Relaxed structures from a DFT study of Zr on Au's site at the 1/2⟨110⟩ 60° dislocation in Au (Fm-3m)

They can include metastable forms and reference structures, such as a clean host or a free molecule. Learned potentials proposed many of the starting structures, and made any amorphous part.

The defect in the dipole's cell (Au629Zr), relaxed in PBEsol with the first 423 atoms held:
630
Lattice="43.9403 0 -0.7218 1.2405 28.2963 0.7132 0 0 8.6613" pbc="T T T"
Au 20.598 1.246 -0.286
Au 22.343 3.484 -0.265
Au 42.462 10.467 -0.264
Au 44.093 12.923 -0.321
Au 29.203 5.614 -0.243
Au 34.266 5.583 -0.192
Au 24.117 5.735 -0.234
Au 30.933 7.942 -0.177
Au 25.957 8.037 -0.189
Au 40.888 8.031 -0.162
Au 37.557 10.347 -0.157
Au 39.33 5.637 -0.109
Au 35.922 7.942 -0.146
Au 32.637 10.303 -0.128
Au 27.719 10.375 -0.126
Au 42.842 3.41 -0.025
Au 24.541 12.894 -0.036
Au 21.354 15.452 0.074
Au 23.052 17.79 0.144
Au 19.93 20.302 0.224
Au 3.418 10.666 0.269
Au 21.758 22.606 0.272
Au 23.527 24.86 0.304
Au 1.867 8.208 0.388
Au 1.799 15.387 0.369
Au 20.11 27.293 0.397
Au 0.494 5.775 0.713
Au 2.457 1.239 0.805
Au 4.097 3.591 0.917
Au 23.183 1.144 1.118
Au 7.662 1.351 1.085
Au 18.012 1.334 1.193
Au 12.848 1.4 1.218
Au 24.919 3.391 1.15
Au 19.751 3.582 1.217
Au 31.735 5.588 1.218
Au 26.666 5.664 1.198
Au 21.545 5.822 1.233
Au 5.761 5.899 1.224
Au 43.357 8.107 1.224
Au 40.011 10.398 1.245
Au 41.647 12.837 1.196
Au 9.334 3.659 1.262
Au 14.542 3.7 1.284
Au 36.798 5.597 1.295
Au 16.305 5.97 1.303
Au 33.429 7.931 1.283
Au 28.44 7.978 1.257
Au 38.409 7.977 1.301
Au 23.492 8.119 1.263
Au 18.646 8.322 1.307
Au 30.175 10.324 1.317
Au 35.1 10.313 1.308
Au 25.274 10.454 1.323
Au 43.805 1.14 1.448
Au 41.872 5.698 1.374
Au 11.007 5.981 1.366
Au 9.122 8.33 1.445
Au 13.89 8.419 1.369
Au 20.42 10.669 1.357
Au 15.572 10.831 1.417
Au 26.977 12.796 1.392
Au 22.11 13.006 1.426
Au 10.721 10.801 1.496
Au 12.356 13.234 1.533
Au 17.24 13.196 1.471
Au 23.786 15.341 1.499
Au 18.917 15.545 1.533
Au 4.005 22.616 1.545
Au 2.067 27.171 1.468
Au 5.866 10.718 1.619
Au 7.485 13.149 1.627
Au 9.132 15.587 1.625
Au 14.023 15.634 1.564
Au 20.619 17.889 1.6
Au 10.79 18.008 1.618
Au 15.715 18.008 1.606
Au 7.477 20.34 1.625
Au 12.456 20.394 1.639
Au 9.081 22.722 1.625
Au 5.604 24.982 1.56
Au 7.237 27.334 1.633
Au 4.296 8.295 1.67
Au 4.246 15.476 1.737
Au 5.88 17.917 1.686
Au 2.531 20.204 1.712
Au 22.399 20.224 1.661
Au 17.445 20.357 1.665
Au 14.144 22.739 1.703
Au 19.211 22.674 1.725
Au 10.732 25.063 1.705
Au 0.971 10.565 1.813
Au 2.598 13.026 1.765
Au 20.953 24.951 1.775
Au 15.841 25.058 1.786
Au 22.688 27.201 1.808
Au 12.407 27.382 1.825
Au 17.54 27.356 1.858
Au 1.488 3.501 2.22
Au 3.093 5.848 2.314
Au 5.052 1.319 2.366
Au 20.598 1.246 2.601
Au 10.262 1.38 2.627
Au 22.343 3.484 2.622
Au 6.723 3.623 2.591
Au 29.203 5.614 2.644
Au 42.462 10.467 2.623
Au 44.093 12.923 2.566
Au 15.429 1.388 2.66
Au 11.938 3.695 2.737
Au 17.148 3.66 2.698
Au 34.266 5.583 2.695
Au 24.117 5.735 2.653
Au 18.942 5.908 2.709
Au 30.933 7.942 2.711
Au 35.922 7.942 2.741
Au 25.957 8.037 2.698
Au 40.888 8.031 2.725
Au 21.054 8.219 2.725
Au 37.557 10.347 2.73
Au 39.33 5.637 2.779
Au 8.383 5.939 2.796
Au 13.651 5.997 2.784
Au 11.514 8.386 2.846
Au 16.263 8.397 2.781
Au 32.637 10.303 2.759
Au 27.719 10.375 2.761
Au 22.843 10.556 2.78
Au 17.998 10.77 2.828
Au 42.842 3.41 2.863
Au 13.146 10.839 2.897
Au 24.541 12.894 2.851
Au 19.678 13.114 2.891
Au 14.798 13.238 2.943
Au 3.031 24.902 2.941
Au 6.713 8.3 2.967
Au 8.297 10.752 2.992
Au 9.92 13.196 3.019
Au 21.354 15.452 2.961
Au 11.576 15.624 3.033
Au 16.472 15.608 2.99
Au 23.052 17.79 3.031
Au 18.173 17.963 3.049
Au 6.548 22.679 3.028
Au 4.653 27.264 2.984
Au 5.044 13.1 3.134
Au 6.69 15.538 3.118
Au 8.333 17.971 3.086
Au 13.252 18.023 3.052
Au 4.998 20.283 3.091
Au 19.93 20.302 3.111
Au 9.963 20.378 3.069
Au 14.952 20.387 3.098
Au 11.613 22.74 3.112
Au 8.168 25.039 3.072
Au 3.418 10.666 3.156
Au 3.428 17.845 3.199
Au 21.758 22.606 3.159
Au 16.676 22.719 3.165
Au 23.527 24.86 3.191
Au 18.393 25.019 3.232
Au 13.289 25.069 3.204
Au 9.827 27.364 3.191
Au 1.867 8.208 3.275
Au 1.799 15.387 3.256
Au 20.11 27.293 3.284
Au 14.975 27.384 3.3
Au 0.494 5.775 3.6
Au 2.457 1.239 3.692
Au 4.097 3.591 3.804
Au 23.183 1.144 4.005
Au 7.662 1.351 3.972
Au 24.919 3.391 4.037
Au 18.012 1.334 4.08
Au 12.848 1.4 4.105
Au 19.751 3.582 4.104
Au 9.334 3.659 4.149
Au 31.735 5.588 4.105
Au 26.666 5.664 4.085
Au 21.545 5.822 4.12
Au 5.761 5.899 4.111
Au 28.44 7.978 4.144
Au 43.357 8.107 4.111
Au 40.011 10.398 4.132
Au 41.647 12.837 4.083
Au 14.542 3.7 4.171
Au 36.798 5.597 4.182
Au 16.305 5.97 4.191
Au 33.429 7.931 4.17
Au 38.409 7.977 4.188
Au 23.492 8.119 4.15
Au 18.646 8.322 4.194
Au 30.175 10.324 4.204
Au 35.1 10.313 4.195
Au 25.274 10.454 4.21
Au 20.42 10.669 4.245
Au 43.805 1.14 4.335
Au 41.872 5.698 4.261
Au 11.007 5.981 4.253
Au 9.122 8.33 4.332
Au 13.89 8.419 4.257
Au 15.572 10.831 4.304
Au 26.977 12.796 4.279
Au 22.11 13.006 4.313
Au 10.721 10.801 4.383
Au 12.356 13.234 4.42
Au 17.24 13.196 4.358
Au 23.786 15.341 4.386
Au 18.917 15.545 4.42
Au 4.005 22.616 4.433
Au 5.604 24.982 4.447
Au 2.067 27.171 4.355
Au 5.866 10.718 4.506
Au 7.485 13.149 4.514
Au 9.132 15.587 4.512
Au 14.023 15.634 4.451
Au 20.619 17.889 4.487
Au 10.79 18.008 4.505
Au 15.715 18.008 4.493
Au 22.399 20.224 4.548
Au 7.477 20.34 4.512
Au 12.456 20.394 4.526
Au 9.081 22.722 4.512
Au 7.237 27.334 4.52
Au 4.296 8.295 4.557
Au 4.246 15.476 4.624
Au 5.88 17.917 4.573
Au 2.531 20.204 4.599
Au 17.445 20.357 4.552
Au 14.144 22.739 4.59
Au 19.211 22.674 4.612
Au 10.732 25.063 4.592
Au 0.971 10.565 4.7
Au 2.598 13.026 4.652
Au 20.953 24.951 4.662
Au 15.841 25.058 4.673
Au 22.688 27.201 4.695
Au 12.407 27.382 4.712
Au 17.54 27.356 4.746
Au 1.488 3.501 5.107
Au 3.093 5.848 5.201
Au 5.052 1.319 5.253
Au 20.598 1.246 5.488
Au 10.262 1.38 5.514
Au 15.429 1.388 5.547
Au 22.343 3.484 5.51
Au 6.723 3.623 5.478
Au 29.203 5.614 5.531
Au 24.117 5.735 5.54
Au 42.462 10.467 5.51
Au 44.093 12.923 5.453
Au 11.938 3.695 5.624
Au 17.148 3.66 5.586
Au 34.266 5.583 5.582
Au 18.942 5.908 5.596
Au 30.933 7.942 5.598
Au 35.922 7.942 5.628
Au 25.957 8.037 5.586
Au 40.888 8.031 5.612
Au 21.054 8.219 5.612
Au 32.637 10.303 5.647
Au 37.557 10.347 5.617
Au 27.719 10.375 5.648
Au 39.33 5.637 5.666
Au 8.383 5.94 5.683
Au 13.651 5.997 5.671
Au 11.514 8.386 5.733
Au 16.263 8.397 5.668
Au 22.843 10.556 5.667
Au 17.998 10.77 5.715
Au 24.541 12.894 5.738
Au 42.842 3.41 5.75
Au 13.145 10.839 5.784
Au 19.678 13.114 5.778
Au 14.798 13.238 5.83
Au 21.354 15.452 5.848
Au 3.031 24.902 5.828
Au 6.713 8.3 5.855
Au 8.297 10.752 5.879
Au 9.92 13.196 5.906
Au 11.576 15.624 5.92
Au 16.472 15.608 5.877
Au 23.052 17.79 5.918
Au 13.252 18.023 5.939
Au 18.173 17.963 5.936
Au 6.548 22.679 5.916
Au 4.653 27.264 5.871
Au 3.418 10.666 6.043
Au 5.044 13.1 6.021
Au 6.69 15.538 6.005
Au 8.333 17.971 5.973
Au 4.998 20.283 5.978
Au 19.93 20.302 5.998
Au 9.963 20.378 5.956
Au 14.952 20.387 5.985
Au 21.758 22.606 6.046
Au 11.613 22.74 5.999
Au 8.168 25.039 5.959
Au 1.799 15.387 6.143
Au 3.428 17.845 6.086
Au 16.676 22.719 6.052
Au 23.527 24.86 6.078
Au 18.393 25.019 6.119
Au 13.289 25.069 6.091
Au 9.827 27.364 6.078
Au 1.867 8.208 6.162
Au 20.11 27.293 6.171
Au 14.975 27.384 6.187
Au 0.494 5.775 6.487
Au 2.457 1.239 6.579
Au 4.097 3.591 6.692
Au 23.183 1.144 6.893
Au 7.662 1.351 6.859
Au 24.919 3.391 6.925
Au 18.012 1.334 6.968
Au 12.848 1.4 6.992
Au 19.751 3.582 6.991
Au 9.334 3.659 7.037
Au 31.735 5.588 6.992
Au 26.666 5.664 6.973
Au 21.545 5.822 7.007
Au 5.761 5.899 6.998
Au 28.44 7.978 7.031
Au 23.492 8.119 7.038
Au 43.357 8.107 6.999
Au 40.011 10.398 7.019
Au 41.647 12.837 6.971
Au 14.542 3.7 7.058
Au 36.798 5.597 7.069
Au 41.872 5.698 7.149
Au 11.007 5.981 7.14
Au 16.305 5.97 7.078
Au 33.429 7.931 7.057
Au 38.409 7.977 7.075
Au 18.646 8.322 7.081
Au 13.89 8.419 7.144
Au 30.175 10.324 7.091
Au 35.1 10.313 7.083
Au 25.274 10.454 7.098
Au 20.42 10.669 7.131
Au 43.805 1.14 7.223
Au 9.122 8.33 7.219
Au 15.572 10.831 7.191
Au 26.977 12.796 7.167
Au 22.11 13.006 7.2
Au 17.24 13.196 7.245
Au 2.067 27.171 7.242
Au 10.721 10.801 7.27
Au 12.356 13.234 7.307
Au 23.786 15.341 7.274
Au 18.917 15.545 7.307
Au 14.023 15.634 7.338
Au 4.005 22.616 7.32
Au 5.604 24.982 7.334
Au 4.296 8.295 7.444
Au 5.866 10.718 7.393
Au 7.485 13.149 7.402
Au 9.132 15.587 7.399
Au 20.619 17.889 7.374
Au 10.79 18.008 7.392
Au 15.715 18.008 7.38
Au 22.399 20.224 7.435
Au 7.477 20.34 7.399
Au 12.456 20.394 7.413
Au 17.445 20.357 7.439
Au 9.081 22.722 7.399
Au 7.237 27.334 7.407
Au 2.598 13.026 7.539
Au 4.246 15.476 7.511
Au 5.88 17.917 7.461
Au 2.531 20.204 7.486
Au 14.144 22.739 7.477
Au 19.211 22.674 7.499
Au 20.953 24.951 7.549
Au 10.732 25.063 7.479
Au 0.971 10.565 7.586
Au 15.841 25.058 7.56
Au 22.688 27.201 7.582
Au 12.407 27.382 7.599
Au 17.54 27.356 7.633
Au 1.488 3.502 7.994
Au 5.052 1.319 8.14
Au 3.093 5.848 8.088
Au 10.262 1.38 8.401
Au 15.429 1.388 8.434
Au 6.723 3.623 8.365
Au 11.938 3.695 8.511
Au 17.148 3.66 8.472
Au 18.942 5.908 8.483
Au 21.054 8.219 8.499
Au 8.383 5.939 8.569
Au 13.651 5.997 8.558
Au 11.514 8.386 8.62
Au 16.263 8.397 8.555
Au 22.843 10.556 8.554
Au 17.998 10.77 8.602
Au 6.713 8.3 8.741
Au 13.146 10.839 8.671
Au 19.678 13.114 8.665
Au 14.798 13.238 8.717
Au 3.031 24.902 8.715
Au 8.297 10.752 8.766
Au 9.92 13.196 8.793
Au 11.576 15.624 8.807
Au 16.472 15.608 8.764
Au 13.252 18.023 8.826
Au 18.173 17.963 8.823
Au 9.963 20.378 8.843
Au 6.548 22.679 8.802
Au 8.168 25.039 8.846
Au 4.653 27.264 8.757
Au 5.044 13.1 8.908
Au 6.69 15.538 8.892
Au 8.333 17.971 8.86
Au 4.998 20.283 8.865
Au 14.952 20.387 8.872
Au 11.613 22.74 8.886
Au 16.676 22.719 8.939
Au 3.428 17.845 8.973
Au 18.393 25.019 9.006
Au 13.289 25.069 8.977
Au 9.827 27.364 8.965
Au 14.975 27.384 9.074
Au 30.898 0.948 -0.377
Au 25.761 1.048 -0.358
Au 36.05 0.958 -0.274
Au 27.48 3.318 -0.308
Au 32.586 3.259 -0.282
Au 37.707 3.281 -0.154
Au 39.204 12.779 -0.185
Au 40.85 15.216 -0.2
Au 42.472 17.648 -0.219
Au 41.221 1.051 -0.067
Au 29.418 12.725 -0.065
Au 34.316 12.693 -0.104
Au 35.976 15.112 -0.089
Au 37.599 17.559 -0.061
Au 31.09 15.088 -0.016
Au 26.217 15.23 0.035
Au 32.748 17.471 0.034
Au 39.173 20.021 -0.033
Au 27.897 17.572 0.098
Au 29.631 19.939 0.145
Au 34.379 19.912 0.102
Au 32.252 22.334 0.141
Au 37.463 22.377 0.135
Au 24.839 20.127 0.202
Au 26.923 22.433 0.219
Au 33.945 24.626 0.185
Au 28.718 24.676 0.231
Au 39.152 24.699 0.32
Au 30.441 26.948 0.269
Au 35.615 26.949 0.297
Au 25.272 27.098 0.326
Au 40.82 27.003 0.544
Au 42.776 22.468 0.579
Au 44.384 24.811 0.691
Au 33.465 0.945 1.097
Au 28.329 0.981 1.066
Au 30.031 3.281 1.133
Au 35.144 3.259 1.214
Au 43.294 15.286 1.171
Au 38.634 0.984 1.282
Au 36.763 12.725 1.303
Au 38.412 15.163 1.307
Au 40.026 17.602 1.316
Au 41.592 20.025 1.269
Au 40.271 3.333 1.359
Au 31.867 12.691 1.362
Au 33.536 15.078 1.396
Au 35.178 17.485 1.441
Au 28.653 15.143 1.455
Au 30.321 17.502 1.51
Au 36.774 19.972 1.501
Au 25.476 17.677 1.568
Au 31.997 19.901 1.564
Au 27.247 20.021 1.621
Au 34.857 22.337 1.564
Au 29.553 22.367 1.624
Au 31.323 24.636 1.645
Au 40.115 22.42 1.687
Au 24.322 22.522 1.693
Au 36.541 24.662 1.672
Au 26.117 24.762 1.71
Au 33.015 26.942 1.714
Au 27.857 27.006 1.734
Au 0.979 17.745 1.847
Au 38.207 26.967 1.832
Au 41.776 24.729 1.985
Au 43.414 27.075 2.109
Au 25.76 1.049 2.53
Au 30.886 0.969 2.509
Au 36.045 0.955 2.613
Au 27.48 3.319 2.579
Au 32.587 3.257 2.605
Au 44.022 20.101 2.551
Au 37.707 3.28 2.732
Au 39.205 12.774 2.702
Au 40.85 15.217 2.687
Au 42.472 17.649 2.669
Au 41.219 1.05 2.819
Au 29.42 12.727 2.822
Au 34.317 12.693 2.783
Au 35.981 15.097 2.801
Au 37.6 17.561 2.829
Au 31.094 15.092 2.872
Au 26.217 15.231 2.922
Au 32.751 17.477 2.918
Au 39.185 20.022 2.86
Au 1.446 22.538 2.919
Au 27.898 17.573 2.986
Au 29.63 19.945 3.035
Au 34.374 19.921 2.977
Au 32.191 22.332 3.032
Au 37.498 22.376 3.026
Au 24.837 20.127 3.088
Au 26.912 22.434 3.105
Au 33.915 24.636 3.081
Au 28.717 24.678 3.118
Au 39.154 24.695 3.209
Au 35.603 26.943 3.183
Au 30.437 26.952 3.155
Au 25.27 27.098 3.213
Au 40.818 27 3.431
Au 42.787 22.47 3.463
Au 44.386 24.813 3.579
Au 33.465 0.945 3.984
Au 28.329 0.981 3.956
Au 30.032 3.278 4.028
Au 35.144 3.26 4.101
Au 43.294 15.286 4.057
Au 38.636 0.985 4.168
Au 40.271 3.333 4.244
Au 36.764 12.723 4.196
Au 38.413 15.164 4.191
Au 40.028 17.604 4.204
Au 41.6 20.026 4.16
Au 31.866 12.691 4.25
Au 28.653 15.143 4.342
Au 33.535 15.079 4.284
Au 35.178 17.495 4.316
Au 30.322 17.503 4.398
Au 31.998 19.901 4.447
Au 36.777 19.977 4.369
Au 25.476 17.676 4.455
Au 27.247 20.022 4.506
Au 34.851 22.342 4.47
Au 29.551 22.368 4.514
Au 31.323 24.638 4.533
Au 36.54 24.662 4.538
Au 40.122 22.421 4.572
Au 24.323 22.522 4.583
Au 26.117 24.762 4.599
Au 33.013 26.947 4.589
Au 27.856 27.006 4.622
Au 0.98 17.745 4.733
Au 38.208 26.968 4.719
Au 41.775 24.728 4.872
Au 43.416 27.075 4.996
Au 30.897 0.947 5.399
Au 25.761 1.048 5.417
Au 44.026 20.1 5.441
Au 36.047 0.959 5.501
Au 27.48 3.318 5.467
Au 32.586 3.259 5.493
Au 37.707 3.28 5.619
Au 39.205 12.779 5.588
Au 40.849 15.217 5.575
Au 42.473 17.648 5.556
Au 41.222 1.051 5.706
Au 29.419 12.725 5.709
Au 34.316 12.692 5.67
Au 35.976 15.114 5.685
Au 37.6 17.559 5.715
Au 39.178 20.027 5.749
Au 31.091 15.088 5.759
Au 26.217 15.229 5.809
Au 32.748 17.473 5.804
Au 1.44 22.539 5.808
Au 27.897 17.572 5.872
Au 29.629 19.94 5.923
Au 34.383 19.92 5.851
Au 32.254 22.342 5.92
Au 37.468 22.385 5.914
Au 24.839 20.126 5.974
Au 26.923 22.433 5.993
Au 33.947 24.633 5.975
Au 28.718 24.676 6.004
Au 30.44 26.948 6.042
Au 39.154 24.7 6.098
Au 35.613 26.952 6.071
Au 25.272 27.098 6.1
Au 40.824 27.002 6.318
Au 42.777 22.469 6.351
Au 44.383 24.811 6.466
Au 28.33 0.979 6.842
Au 33.466 0.947 6.872
Au 30.034 3.272 6.911
Au 43.294 15.285 6.945
Au 35.144 3.26 6.989
Au 41.598 20.024 7.046
Au 38.649 0.998 7.056
Au 40.276 3.34 7.132
Au 31.868 12.693 7.136
Au 36.762 12.729 7.079
Au 38.411 15.164 7.079
Au 40.025 17.603 7.091
Au 28.653 15.145 7.229
Au 33.536 15.08 7.17
Au 35.174 17.502 7.208
Au 30.325 17.507 7.284
Au 25.476 17.677 7.342
Au 32.011 19.91 7.332
Au 36.754 19.99 7.264
Au 27.247 20.022 7.394
Zr 34.871 22.311 7.353
Au 29.567 22.363 7.4
Au 31.311 24.635 7.421
Au 36.529 24.661 7.434
Au 40.11 22.42 7.461
Au 24.326 22.522 7.468
Au 26.117 24.762 7.485
Au 33.023 26.929 7.484
Au 27.858 27.005 7.509
Au 0.98 17.744 7.621
Au 38.225 26.984 7.607
Au 41.775 24.728 7.76
Au 43.415 27.074 7.883
Au 44.025 20.1 8.327
Au 1.438 22.538 8.695
